formula	space group	functional	result
C16H12F3NO2	No. 2	r2SCAN+rVV10	electron effective mass me* along the a direction 6.8 m0
CsKSe	Pnma	r2SCAN+rVV10	electron effective mass me* along the a direction 0.28 m0; electron effective mass along [001] 0.29 m0; me*[010] 0.31 m0